Simulation summary

We ran r2SCAN+rVV10 on the etch step (*O)2SiF2 + H2(g) → (*O)SiHF2 + *OH (H2 breaking the Si-O back bond; once the site has reacted with 1 HF) on (101)-oriented α-cristobalite SiO₂ with 4.9 single surface silanol groups per square nanometer (cell area 1.63 nm²) (remark: charges from the smooth valence density) and found that its total Bader charge of the atoms that came from the gas (at the transition state) is -0.05 e and its total Bader charge of the atoms that came from the gas (with the products adsorbed) is 0.07 e.